Computed values

## CoB [P6_3/mmc, no. 194]
PBEsol results
D(E) averaged from about 0.2 eV below to about 0.2 eV above E_F: 0.194 states/eV per atom
mean Fermi speed: 5.384 10⁵ m/s
direction-averaged Drude plasma frequency: 4.349 eV
intraband plasma frequency ω_p (E ∥ ab): 4.132 eV
bare c-axis plasma frequency ω_p,c: 4.755 eV
(ρλ)_avg over directions: 14.43 10⁻¹⁶ Ω m²

## BeZn4S4Te [R3m]
HSE06 results
calculated direct gap E_g,dir: 1.254 eV
hole effective mass (harmonic mean over directions): 0.313 m_0

## CsIF6 [R-3m, no. 166]
PBEsol results
enthalpy of formation: -2.0 eV/atom

## AlPt2Ti [Fm-3m, no. 225], using the TiCu2Al cell parameters
HSE06 results
remark: without LO-TO splitting
maximum zone-center phonon frequency (no LO-TO splitting): 341 cm⁻¹

## Pt2TiZrCa [I-4m2, no. 119]
PBEsol results
in-plane ρλ product: 23.10 10⁻¹⁶ Ω m²
ρλ along the c-axis: 15.68 10⁻¹⁶ Ω m²
Poisson's ratio from the Hill-averaged bulk and shear moduli: 0.357
longitudinal sound velocity v_l (polycrystalline): 4.359 km/s
transverse elastic wave velocity in the polycrystal: 2.057 km/s
θ_D from elastic constants: 249.1 K

## ZnIrBa2N [P4/mmm, no. 123]
HISS results
remark: without LO-TO splitting
maximum zone-center phonon frequency (no LO-TO splitting): 803 cm⁻¹

## BeAlSiP3 [Cc]
DD-r2SCANH results
calculated E_gap: 2.4 eV

## BiSbIn2O6 [Pmn2_1, no. 31], +1% [001] uniaxial strain
r2SCAN results
lattice parameter a: 8.029 angstrom
b-axis length: 6.105 angstrom
lattice constant c: 5.574 angstrom
theoretical density: 7.979 g/cc
average nearest-neighbor distance ⟨d_NN⟩: 2.110 angstrom
shortest Bi nearest-neighbour distance: 2.151 angstrom